SnO with Na impurities at 10^18.8 cm⁻³, grown at 500 °C under conditions corresponding to 1 on a scale from anion-poor (0) to anion-rich (1) | HSE (33% exact exchange) defect energies in mass action | log10 hole carrier concentration (cm-3): 18.68 | log₁₀ of the charge carried by compensating defects in e per cm³: 13.19 | supersaturation in energy terms: -0.103 eV
Ba3Rh7B6 (space group F222, orthorhombic), (101) facet | r2SCAN meta-GGA | surface energy per unit area: 1.24 J/m²